At the transition-state theory on r2SCAN+rVV10 level, a single Ru adatom on the Cu(111) surface whose outermost layer is one-quarter Si (remark: not checked against measurements; a lower route may have been missed; functionals disagree on its spin; the added element's arrangement is assumed; the prefactor is assumed, and may be tenfold off) shows an exchange rate per path with a surface atom at 25 °C of 0.00050 s⁻¹, an exchange rate per path with a surface atom at 100 °C of 0.80 s⁻¹, an exchange rate per path with a surface atom at 250 °C of 3600 s⁻¹ and an exchange rate per path with a surface atom at 400 °C of 380000 s⁻¹.